DFT results

formula	space group	case	functional	work function [eV]
(10-11) hexagonal Sb3Sn3Y10 surface	P-62m	terminated by half a plane of Y, with Sb beneath	r²SCAN	3.1
Zr5Si4	P41212	(001) surface, ending in Zr over Si	r²SCAN	4.1
W5Mo	Cmmm	(010) surface, ending in 2 W over 2 W	r²SCAN	4.9
(001) ThCr2Si2-type Pd2Sb2Sr surface	-	Sr-terminated, with Sb beneath	r²SCAN	2.1
(100) Heusler Co2SnZr surface	Fm-3m	terminated by 2 Co, with ZrSn beneath	r²SCAN	4.0
(001) tetragonal Mg3NiSc4 surface	P4/mmm	Mg-terminated, with Sc, Mg and Sc beneath	r²SCAN	3.1
(0001) EuGe2-type calcium disilicide surface	P-3m1	terminated by half a plane of Ca, with Si beneath	r²SCAN	2.5
B2 YRh	Pm-3m	(111) surface, ending in Rh over Y	r²SCAN	3.8
(10-10) hexagonal Ni3O8Zn2 surface	P63mc	terminated by 2 O, with Zn2NiO beneath	r²SCAN+U	6.6
(101) tetragonal tricopper silicide surface	I4/mmm	terminated by half a plane of Cu, with Si, Cu and Cu beneath	r²SCAN	4.7
(10-11) hexagonal Cd2Tm surface	P6/mmm	Cd-terminated, with Tm beneath	r²SCAN	3.8
(0001) hexagonal AgGdGe surface	P-62m	Ag3Ge2-terminated, with Gd3Ge beneath	r²SCAN	4.8
(10-11) hexagonal Ga3Nb2Pt surface	P63/mmc	terminated by 2 Ga, with Pt beneath	r²SCAN	4.8
(001) orthorhombic P5Pd5Sr4 surface	Cmcm	Sr4Pd-terminated, with Pd4P5 beneath	r²SCAN	3.2
(0001) hexagonal Fe6Ge6Zr surface	P6/mmm	Ge-terminated, with 3 Fe beneath	r²SCAN	5.2
(001) monoclinic Al3C3Sc4Y2 surface	C2/c	Y-terminated, with 2 Sc beneath	r²SCAN	4.0